Computed values

Q: What does r²SCAN with HSE06's shift give for amorphous Si49H20N18C13 at 1.963 g/cm³ (remark: a learned potential made the glass; this method failed a lab check: refractive index)?
A: The n (λ = 633 nm) is 2.536.